When neutral V_{Na} (site 4 of 4) in monoclinic BrCl5Na6 in No. 10 (pure-element reservoirs, 24-atom supercell) is calculated with rSCAN (remark: doubtful: it includes the strain energy of another functional's geometry), the E_form is 5.22 eV.
We ran HSE06 on tetragonal ordered Hf0.5Zr0.25Ti0.25O2 in No. 82 and found that its calculated widest band gap in the vicinity of the Fermi level is 5.105 eV and its calculated energy gap between occupied and unoccupied states is 5.105 eV.
We ran PBEsol on AlIn3P2AsSb in Pmm2 (remark: doubtful: the gap is so narrow that the bands may be inverted) and found that its directionally averaged hole effective mass (harmonic mean) is 0.081 m₀.
When the (11-20) surface of Al2PSb in R3m (12.4 Å film) is calculated with PBE, the electron affinity χ is 4.24 eV.